BaSr5Zn4 in P4/mmm, #123 was studied in r2SCAN meta-GGA, where its saturation magnetisation μ_0M_s equals 0.010 T and its DOS spin polarization at EF equals 7 %. NbMnPd2 in P4/mmm, #123 was studied in r2SCAN meta-GGA, where its saturation magnetisation μ_0M_s equals 0.35 T and its DOS spin polarization at EF equals -88 %. Within r2SCAN meta-GGA, Li2Ce2As2O in I4/mmm is found to have a saturation magnetisation μ_0M_s of 0.16 T and a DOS spin polarization at EF of 93 %. Within r2SCAN meta-GGA, Ru5Sn7 in I4mm, #107 is found to have a saturation magnetisation μ_0M_s of 0.018 T and a DOS spin polarization at EF of -6 %. Within r²SCAN+rVV10, La6IrSb2 in P-62m, #189 is found to have a saturation magnetisation μ_0M_s of 0.075 T and a DOS spin polarization at EF of -31 %. Zr2FeCu in P4/mmm was studied in r2SCAN meta-GGA, where its saturation magnetisation μ_0M_s equals 0.048 T and its DOS spin polarization at EF equals -21 %. Sc3TaFe8 in R3m, #160 was studied in r2SCAN meta-GGA, where its saturation magnetisation μ_0M_s equals 0.96 T and its DOS spin polarization at EF equals 0.0 %. Within r²SCAN+U, Cs2NpF8 in I4/mmm, #139 is found to have a saturation magnetisation μ_0M_s of 0.042 T.